* (2×1)-reconstructed Si(100) surface with one Si–OH and one Si–H per dimer, all Si–OH on the same side of the row, surface Si atom (bonded to 2 Si, and to N and Co of the adsorbate; 1.5 Å below the adsorbate-free surface's top heavy atom) beside reacted Co(CO)3(NO) (turned into C3HCoNO4 (with H from the slab, on Si)), adsorption density 0.85 nm⁻²: r2SCAN ΔSCF on r2SCAN+rVV10 geometries (remark: its lab check passed, but had no case like this; the surface is metastable, as it has a lower form; other products may be lower) E$_B$(Si 2p3/2) (adsorbate-free surface E$_{vac}$ = 0, calibrated to one experimental line) 104.47 eV, ΔBE(Si 2p3/2) vs. the substrate peak 0.90 eV, initial-state Si 2p3/2 chemical shift referenced to the substrate signal 0.66 eV, final-state relaxation term in BE(Si 2p3/2) − BE(substrate Si 2p3/2) 0.24 eV
* Al$_2$O$_3$(0001) (α phase, hydroxylated, terminal OH: 5.1 nm⁻², bridging OH: 5.1 nm⁻²), Si atom (in C3H9Si; bonded to 3 C, and to O of the surface) of reacted SiMe3Cl (split into C3H9Si (on O) and Cl (on Al)), adsorption density 0.73 nm⁻²: PBEsol ΔSCF on r2SCAN+rVV10 geometries (remark: its lab check passed, but had no case like this; other products may be lower) E$_B$(Si 2p3/2) (adsorbate-free surface E$_{vac}$ = 0, calibrated to one experimental line) 107.29 eV
* bare (111)-oriented platinum surface, Si atom (in SiH; bonded to H, and to 3 Pt of the surface) of reacted SiH2I2 (split into SiH (on Pt), H (on Pt) and 2 × I (on Pt)), adsorption density 0.94 nm⁻²: PBEsol ΔSCF on r2SCAN+rVV10 geometries (remark: its lab check passed, but had no case like this; other products may be lower) Si 2p3/2 core-level binding energy (CLBE, Fermi-level reference, aligned to one measured peak) 99.73 eV
* α-cristobalite SiO$_2$(101) with 4.9 Q³ silanols/nm², Si atom (in C4H13N2O3Si; bonded to O and 2 N, and to O of the surface) of the adsorbed product of the step O-SiH(NMe2)2* + O3 → O-Si(NMe2)2(OOOH)* (earlier: SiH(NMe2)3 binds at O-H and loses NMe2 as HNMe2), adsorption density 0.61 nm⁻²: PBEsol ΔSCF on r2SCAN+rVV10 geometries (remark: its lab check passed, but had no case like this; the product may have lower forms) E$_B$(Si 2p3/2) (adsorbate-free surface E$_{vac}$ = 0, calibrated to one experimental line) 107.59 eV, ΔBE(Si 2p3/2) vs. the substrate peak -0.82 eV
* bare (111)-oriented rhodium surface, Si atom (bonded to 2 C and 2 Cl) of intact adsorbed SiMe2Cl2, adsorption density 1.01 nm⁻²: RPBE ΔSCF on r2SCAN+rVV10 geometries (remark: its lab check passed, but had no case like this; at best metastable, as a reacted form is lower) Si 2p3/2 core-level binding energy (CLBE, Fermi-level reference, aligned to one measured peak) 102.09 eV
* Si0.5Ge0.5(100)-(2×1), with one Cl on each dimer atom, surface Si atom (bonded to 2 Si and Ge, and to O of the adsorbate; 3.4 Å below the adsorbate-free surface's top heavy atom) beside reacted O2 (split into 2 × O (on Si)), coverage 0.82 per nm²: r2SCAN ΔSCF on r2SCAN+rVV10 geometries (remark: one random arrangement of the alloy; other products may be lower) E$_B$(Si 2p3/2) (adsorbate-free surface E$_{vac}$ = 0, calibrated to one experimental line) 106.01 eV, ΔBE(Si 2p3/2) vs. the substrate peak 0.70 eV, initial-state Si 2p3/2 chemical shift referenced to the substrate signal 0.32 eV, final-state relaxation term in BE(Si 2p3/2) − BE(substrate Si 2p3/2) 0.38 eV
* a-HfO$_2$ functionalized with OH at 6.7 groups/nm², Si atom (bonded to 3 Cl and Si, and to 2 O of the surface) of intact adsorbed Si2Cl6, adsorption density 0.84 nm⁻²: PBEsol ΔSCF on r2SCAN+rVV10 geometries (remark: its lab check passed, but had no case like this; one small patch, and a learned potential made the glass; at best metastable, as a reacted form is lower) E$_B$(Si 2p3/2) (adsorbate-free surface E$_{vac}$ = 0, calibrated to one experimental line) 106.75 eV
* TiSi$_2$(001) (Strukturbericht C54, clean surface), surface Si atom (bonded to 4 Ti and Si, and to Ta of the adsorbate; 0.1 Å above the adsorbate-free surface's top heavy atom) beside intact adsorbed Ta(NtBu)(NEt2)3, adsorption density 0.64 nm⁻²: RPBE ΔSCF on r2SCAN+rVV10 geometries (remark: its lab check passed, but had no case like this; the thin slab distorts; the surface is metastable, as it has a lower form; partly dissociated, with a bond stretched by over 18%; at best metastable, as a reacted form is lower; a bond of the surface opens) Si 2p3/2 core-level binding energy (CLBE, Fermi-level reference, aligned to one measured peak) 98.74 eV, ΔBE(Si 2p3/2) vs. the substrate peak -0.34 eV